Compound & Symmetry & Case & Theory & Result \\
\hline
Al3InP2Sb2 & Cm & - & PET-MAD-S 1.6 (machine-learned potential) & GH 32.03 GPa; isotropic Young's modulus in the Voigt–Reuss–Hill (VRH) scheme 81.62 GPa; highest zone-center phonon frequency of the computed cell 416.2 cm-1; ΔH_mix relative to In₂PSb (Cm) and Al₂PSb (Cm) 13.70 meV atom⁻¹; Poisson's ratio νH in the Hill approximation 0.274; hardness (Vickers, empirical estimate) 4.837 GPa \\
(010) ordered CdS₀.₆Se₀.₄ surface & Cm, no. 8 & 4.3 Å film & DFT-PBE & surface formation energy 0.25 J/m^2 \\